DFT results

r2SCAN+rVV10 predicts that IrIBr₂ (C2, monoclinic) has a formation energy from the elements of -0.6 eV per atom.
MS2 predicts that InGa2Al2B3P8 (P2) has a formation energy from the elements of -0.3 eV per atom.
SevenNet-0 (machine-learned potential) predicts that Hf₂Nb₂Ti₃C₇ (R3̄m, rhombohedral) has a formation energy from the elements of -0.8 eV per atom.
DFT (r2SCAN) predicts that TaNbS₄ (I4₁md, tetragonal) has a formation energy from the elements of -1.1 eV per atom.
PET-OMat-S (machine-learned potential) gives Pt₄NiGa (Cmmm, orthorhombic) a formation energy from the elements of -0.3 eV per atom.
DFT (r2SCAN) gives HfAgGe₂ (P4/nmm, tetragonal) a formation energy from the elements of -0.3 eV per atom.
TPSS gives BaMoW₂Se₃ (P2₁/m, monoclinic) (remark: doubtful: it includes the strain energy of another functional's geometry) a formation energy from the elements of -0.7 eV per atom.
r2SCAN+rVV10 gives TaFeB₄ (P6/mmm, hexagonal) (remark: doubtful: it includes the strain energy of another functional's geometry) a formation energy from the elements of -0.4 eV per atom.
MS0 predicts that LaAgO (P4/nmm, tetragonal) (remark: doubtful: it includes the strain energy of another functional's geometry) has a formation energy from the elements of -2.1 eV per atom.
r2SCAN+SOC predicts that HfRu₂Ge (Fm3̄m, cubic) (remark: doubtful: it includes the strain energy of another functional's geometry) has a formation energy from the elements of -0.7 eV per atom.
MS0 gives MgPd₆Ag₅ (Cmmm, orthorhombic) (remark: doubtful: it includes the strain energy of another functional's geometry) a formation energy from the elements of -0.2 eV per atom.
optPBE-vdW predicts that Hf₃Au₂CuAl₃ (P6̄2m, hexagonal) (remark: doubtful: it includes the strain energy of another functional's geometry) has a formation energy from the elements of -0.5 eV per atom.
WC predicts that SnGe₂SiSe₄S₄ (P2, monoclinic) (remark: doubtful: it includes the strain energy of another functional's geometry) has a formation energy from the elements of -0.3 eV per atom.
DFT-PBEsol predicts that Ba₂Ga₃Ge (P6/mmm, hexagonal) has a formation energy from the elements of -0.6 eV per atom.
MACE-MPA-0 (machine-learned potential) predicts that Mg₄Pt₂Ga₃ (C2/m, monoclinic) has a formation energy from the elements of -0.5 eV per atom.
hybrid DFT (HSE06) gives Cd2Zn4STeSe4 (Cm) a formation energy from the elements of -0.8 eV per atom.